Within PET-OMat-S (machine-learned potential), tetragonal Cd1 Hf1 Pd6 (No. 123) is found to have a mean atomic volume of 16 Å³ per atom.
hexagonal As1 Ba1 Na1 (No. 187) was studied in PET-OMAD-S (machine-learned potential), where its Voigt–Reuss–Hill shear modulus equals 12.66 GPa, its VRH-averaged elastic modulus E equals 33.35 GPa, its elastic constant C$_{11}$ equals 58.86 GPa, its elastic constant C$_{12}$ equals 36.56 GPa, its elastic constant C$_{13}$ equals 8.51 GPa and its elastic constant C$_{33}$ equals 54.65 GPa.
Within r2SCAN meta-GGA, orthorhombic Mo3 Nb4 Ni1 (No. 47) (remark: without LO-TO splitting) is found to have a top zone-centre optical mode of 255 cm⁻¹.
Within WC, Pt5Sn2 (P4/mmm) (remark: doubtful: it includes the strain energy of another functional's geometry) is found to have an E$_{form}$ of -0.3 eV/atom.
zinc-blende AlP (F-43m) (+1.2% uniaxial strain along [111]) was studied in PET-OMat-S+D3(BJ) (machine-learned potential), where its strain energy per atom equals 1.245 meV atom⁻¹ and its axial stress under uniaxial loading (tensile positive) equals 1.720 GPa.
Ag3NbS3Se (R3m) (on the lattice of Ag3VS3Se) was studied in r²SCAN+SOC, where its computed VBM–CBM gap equals 1.8 eV.
rhombohedral ordered Ga$_{0.2}$Al$_{0.8}$N (No. 160) was studied in PET-OMAD-S+D3(BJ) (machine-learned potential), where its bulk modulus K equals 199 GPa.
Within r2SCAN meta-GGA, cubic lutetium niobate (No. 216) is found to have a density of 2.981 g/cc, a mean nearest-neighbor separation of 1.881 Å, a cell parameter a of 9.043 Å and a mean distance between the lutetium site and the 4 closest atoms of 2.073 Å.